DFT results

r2SCAN ΔSCF on r2SCAN+rVV10 geometries run on α-Al2O3 (0001) (hydroxylated, bridging OH: 15.3 nm⁻²), Al atom (bonded to 3 F, and to O of the surface) of intact adsorbed AlF3, surface coverage 0.73 nm⁻² (remark: its lab check passed, but had no case like this) finished: core-level Al 2p3/2 binding-energy shift (relative to the substrate's own line) = 1.98 eV, initial-state part of the Al 2p3/2 shift (relative to the substrate's own line) = 0.87 eV, final-state (screening) part of the Al 2p3/2 shift (relative to the substrate's own line) = 1.11 eV
r2SCAN ΔSCF on r2SCAN+rVV10 geometries run on (111)-oriented TiN with O on every N site of the next growth layer and H attached to one of every three such O atoms, Al atom (bonded to 3 C, and to O of the surface) of intact adsorbed AlEt3, surface coverage 1.08 nm⁻² (remark: not checked against measurements; an idealized termination) finished: core-level Al 2p3/2 binding-energy shift (relative to Al bonded to 3 C in gaseous AlEt3, after adding the adsorbate-free surface's work function) = -2.81 eV, initial-state part of the Al 2p3/2 shift (relative to Al bonded to 3 C in gaseous AlEt3, after adding the adsorbate-free surface's work function) = -1.14 eV, final-state (screening) part of the Al 2p3/2 shift (relative to Al bonded to 3 C in gaseous AlEt3, after adding the adsorbate-free surface's work function) = -1.67 eV
RPBE ΔSCF on r2SCAN+rVV10 geometries run on pristine RuAl(110), surface Al atom (bonded to 6 Ru and 3 Al, and to F and C of the adsorbate; 0.1 Å above the adsorbate-free surface's top heavy atom) beside reacted CF (split into C (on Al and Ru) and F (on Al and Ru)), surface coverage 1.00 nm⁻² (remark: its lab check passed, but had no case like this; other products may be lower) finished: core-level Al 2p3/2 binding-energy shift (relative to the substrate's own line) = 1.12 eV
r2SCAN ΔSCF on r2SCAN+rVV10 geometries run on pristine NiAl(110), Al atom (bonded to C and 2 Cl, and to Ni of the surface) of intact adsorbed AlMeCl2, surface coverage 1.08 nm⁻² (remark: not checked against measurements) finished: core-level Al 2p3/2 binding-energy shift (relative to Al bonded to C and 2 Cl in gaseous AlMeCl2, after adding the adsorbate-free surface's work function) = -3.41 eV, initial-state part of the Al 2p3/2 shift (relative to Al bonded to C and 2 Cl in gaseous AlMeCl2, after adding the adsorbate-free surface's work function) = -0.56 eV, final-state (screening) part of the Al 2p3/2 shift (relative to Al bonded to C and 2 Cl in gaseous AlMeCl2, after adding the adsorbate-free surface's work function) = -2.85 eV
r2SCAN ΔSCF on r2SCAN+rVV10 geometries run on AlN(0001), with NH2 on three in four of the top Al atoms and NH3 on the rest, Al atom (bonded to 3 C, and to N of the surface) of intact adsorbed AlMe3, coverage 1.00 per nm² (remark: not checked against measurements; the slab has an unscreened polarization field) finished: core-level Al 2p3/2 binding-energy shift (relative to Al bonded to 3 C in gaseous AlMe3) = -3.06 eV, initial-state part of the Al 2p3/2 shift (relative to Al bonded to 3 C in gaseous AlMe3) = -1.67 eV, final-state (screening) part of the Al 2p3/2 shift (relative to Al bonded to 3 C in gaseous AlMe3) = -1.39 eV
HSE06 ΔSCF on r2SCAN+rVV10 geometries run on a-SiO2 with OH coverage of 4.1 nm⁻², Al atom (in C6H20AlN3; bonded to 3 N, and to O of the surface) of reacted Al(NMe2)3 (turned into C6H20AlN3 (with H2 from the slab, on O)), surface coverage 0.69 nm⁻² (remark: not checked against measurements; one small patch, and a learned potential made the glass; the surface is metastable, as it has a lower form; other products may be lower) finished: core-level Al 2p3/2 binding-energy shift (relative to Al bonded to 3 N in gaseous Al(NMe2)3) = 1.21 eV
r2SCAN ΔSCF on r2SCAN+rVV10 geometries run on gaseous triisopropylaluminium (Al(iPr)3), Al atom (bonded to 3 C), isolated gas-phase molecule (remark: its lab check passed, but lacked some of these elements) finished: core-level Al 2p3/2 binding-energy shift (relative to Al bonded to 3 Cl in gaseous AlCl3) = -3.98 eV, initial-state part of the Al 2p3/2 shift (relative to Al bonded to 3 Cl in gaseous AlCl3) = -3.58 eV, final-state (screening) part of the Al 2p3/2 shift (relative to Al bonded to 3 Cl in gaseous AlCl3) = -0.40 eV
r2SCAN ΔSCF on r2SCAN+rVV10 geometries run on clean β-Si3N4(0001) surface, Al atom (bonded to 3 N of the surface) of reacted AlMe3 (split into Al (on N) and 3 × CH3 (on Si)), surface coverage 0.67 nm⁻² (remark: not checked against measurements; the surface is metastable, as it has a lower form; other products may be lower) finished: core-level Al 2p3/2 binding-energy shift (relative to Al bonded to 3 C in gaseous AlMe3) = 0.98 eV, initial-state part of the Al 2p3/2 shift (relative to Al bonded to 3 C in gaseous AlMe3) = 2.72 eV, final-state (screening) part of the Al 2p3/2 shift (relative to Al bonded to 3 C in gaseous AlMe3) = -1.74 eV